Calculated properties

Crystal & Symmetry & Theory & Result & observed \\
\hline
NiAs-type nickel monotelluride & P6₃/mmc, hexagonal & PBEsol & formation energy -0.22 eV/atom & formation enthalpy -35.6 kJ/mol (hexagonal, 298 K) \\
MgCo₄P₂ & P4₂/mnm, tetragonal & r2SCAN & net magnetic moment μ 0.00 μB per atom & - \\
YbLuMg2 & Fm-3m & r2SCAN & net magnetic moment μ 0.00 μB per atom & - \\
K₂RuTaO₆ & P6₃/mmc, hexagonal & r2SCAN & magnetisation μ_0M 0.00 T; ferromagnetic stabilization energy relative to the lowest competing magnetic order -161 meV per magnetic atom & - \\
CaLu₄ON₄ & I4/mmm, tetragonal & r2SCAN & density 10.06 g/cm³; energy relative to the most stable decomposition products 30 meV/atom; cohesive energy (E_coh) 6.41 eV/atom & - \\
Ti₂HgC & P6₃/mmc, hexagonal & r2SCAN & calculated energy gap 0.00 eV & - \\
cristobalite-type BPO4 & I-4 & AFQMC on cohesion (with the RPA's size correction) & cohesive energy from auxiliary-field quantum Monte Carlo 5.92 eV/atom; correlation fraction of the cohesive energy (E_coh^corr/E_coh) 33 % & - \\
AlOF & Pnma & HSE06 & calculated energy gap 7.28 eV & - \\
TlCuO2 & Cmcm & r²SCAN+rVV10 & shear modulus G 13 GPa; Young modulus 35 GPa & - \\
Cs4MnS5 & P-1 & r2SCAN & maximum local moment m_max 4.10 Bohr magnetons; magnetisation μ_0M 0.00 T; ferromagnetic stabilization energy relative to the lowest competing magnetic order -141 meV per magnetic atom & - \\
LuYCl6 & P21/c & r²SCAN+rVV10 & net magnetic moment μ 0.00 μB per atom & - \\
barium fluosilicate (BaSiF₆) & R3̄m, rhombohedral & r2SCAN & r2SCAN electronic dielectric constant 2.16 & - \\